At the r2SCAN+rVV10 on rescaled PBEsol geometries level, the surface step with line direction [1-11] on the (110) plane of Mo in Im-3m (unreconstructed, one layer high, from the vicinal (5 4 -1) surface with terraces 11.5 Å wide) (remark: this method missed its lab check) shows an E_step per period along the step of 484 meV and a step energy per unit length of 177.6 meV/Å.

According to RPBE on rescaled PBEsol geometries, the A-type step on the (111) surface of NiSi2 (fluorite structure, unreconstructed, terrace ending in a whole Si-Ni-Si layer, one layer high, from the vicinal (223) surface with terraces 15.4 Å wide, second lowest-energy edge termination in PBEsol at midway chemical potentials, whose least coordinated atom is Si with 5 neighbours, with 1 more Si atom per period than the crystal and its terraces would have) (remark: the same calculation in r2SCAN+rVV10 missed its lab check) has an E_step per period (μ halfway between the pure-element limits) of 901 meV, a step formation energy β per unit length (chemical potentials halfway between the elemental limits) of 232.8 meV/Å, a step energy per repeat unit under Ni-rich conditions (Δμ_Ni = 0 relative to elemental Ni) of 1135 meV and a step energy per repeat unit under Si-rich conditions (Δμ_Si = 0 relative to elemental Si) of 667 meV.

At the r2SCAN+rVV10 on rescaled PBEsol geometries level, the surface step with line direction [1-11] on the (110) plane of WSi2 (C11b structure, unreconstructed, one layer high, from the vicinal (2 1 -1) surface with terraces 5.9 Å wide, lowest-energy edge termination in PBEsol at midway chemical potentials, whose least coordinated atom is Si with 5 neighbours, stoichiometric) (remark: this method missed its lab check) shows an E_step per period along the step of 392 meV and a step energy per unit length of 86.8 meV/Å.

At the PBEsol level, the step along [010] on the (100) surface of Ir in Fm-3m (unreconstructed, one layer high, from the vicinal (301) surface with terraces 5.8 Å wide) (remark: the same calculation in r2SCAN+rVV10 missed its lab check) shows an E_step per period along the step of 562 meV and a step energy per unit length of 146.4 meV/Å.